DFT results

Cd3 S1 Te2 in P1, I(Te) (site 1 of 4), 1/8 substitution by DFT (PBEsol) → substitution energy 0.23 eV
Ba2 Ir1 O4 in I4/mmm, K(Ba), 1/10 substitution by DFT (r2SCAN) → substitution energy 2.89 eV